Computed values

With GGA-PBEsol, we obtain for Ga₅PAs₂Sb₂ (Imm2, orthorhombic) a volume of 24.4 Å³/atom. With GGA-PBEsol, we obtain for NaAlSe₂ (I4/mcm, tetragonal) a static permittivity of 12.6.